Computed values

LiCl (space group I4/mmm, No. 139); rev-vdW-DF2 (remark: doubtful); ⟨d_NN⟩: 2.474 Å; length of lattice vector c: 13.12 Å; average Li-site bond length (2 nearest neighbors): 2.483 Å
Ca₃Ag₃P₂As (space group P6̄, No. 174); PET-OMat-S (machine-learned potential); frequency of the lowest Γ-point optical mode (negative values denote imaginary frequencies): 67.13 cm⁻¹
ordered Ge₁.₅Si₁.₅N₄ (space group R3, No. 146), -1.6% equibiaxial strain in (101̄0); PBEsol; length of lattice vector c: 5.666 Å; mass density: 4.804 g/cc; ⟨d_NN⟩: 1.756 Å; d_min(Si–first shell): 1.722 Å; longest Si bond length in the first coordination shell: 1.785 Å; (101̄0) out-of-plane strain: 1.166 %
ordered ScIn₀.₅Ga₀.₅O₃ (space group R3, No. 146), uniaxial [11̄00] strain of +3%; AM05; theoretical direct band gap: 3.247 eV
Cr4GaSe8 (space group F-43m); SevenNet-l3i5 (machine-learned potential); heat of formation: -0.58 eV per atom
MoIr₉ (space group P6̄m2, No. 187); GFN1-xTB (tight binding); arithmetic mean of the Voigt and Reuss shear moduli: 53.78 GPa; isotropic Young's modulus in the Voigt–Reuss–Hill (VRH) scheme: 147.3 GPa; stiffness matrix element C11: 333.1 GPa; stiffness matrix element C12: 90.03 GPa; stiffness matrix element C13: 148.6 GPa; stiffness matrix element C33: 254.4 GPa
Pb2NbSnO6 (space group P4/mmm); PBE; mass density: 8.486 g/cc; ⟨d_NN⟩: 2.206 Å; unit-cell parameter a: 4.131 Å; length of lattice vector c: 8.279 Å; average Nb-site bond length (6 nearest neighbors): 2.037 Å
ZnZrH₆ (space group R3̄m, No. 166); vdW-DF2 (remark: doubtful); electronic density of states near the Fermi level (within about 0.2 eV): 0.043 states/eV per atom
Pb₃Zr₂O₇ (space group I4/mmm, No. 139), pressure: 6 GPa; HSE06; theoretical direct band gap: 3.026 eV
ordered Hf₀.₅Zr₀.₅Ge₀.₅Si₀.₅O₄ (space group I4̄, No. 82), uniaxial [001] strain of -0.8%; revPBE; theoretical direct band gap: 4.401 eV
cubic Cs₃AlF₆ (space group Fm3̄m, No. 225), uniaxial [110] strain of -0.5%; r2SCAN; E_strained − E_unstrained: 0.033 meV/atom; uniaxial stress (tension positive): -0.104 GPa
RuFe₃C₄ (space group R3, No. 146); PET-OMat-S (machine-learned potential); atomic volume: 8.9 Å^3/atom
LaIr3Pb2 (space group P6/mmm); PET-MAD-S 1.6 (machine-learned potential); bulk modulus K: 144 GPa
ordered BaZr₀.₅Ti₀.₅O₃ (space group P4/mmm, No. 123), +1% equibiaxial strain in (100); LDA; electron effective mass m*: 0.67 m_0
WCoAl (space group P3₁12, No. 151); PBE; electronic density of states near the Fermi level (within about 0.2 eV): 0.696 states/eV per atom
ordered Pb₄CdS₂.₅Te₂.₅ (space group Cm, No. 8), uniaxial [100] strain of -1%; HSE06@PBE; theoretical band gap: 1.15 eV